First-principles data

Q: What does PBEsol ΔSCF on r²SCAN+rVV10 geometries give for a surface Zr atom (bonded to 6 O, and to As of the adsorbate; 1.1 Å below the adsorbate-free surface's top heavy atom) beside intact adsorbed AsH3 on bare monoclinic ZrO2(-111) (coverage 0.75 per nm²) (remark: its lab check passed, but had no case like this; less sure for a transition metal in a compound)?
A: The binding energy offset of the zirconium 3d5/2 photoemission peak from the substrate's own peak is 0.11 eV.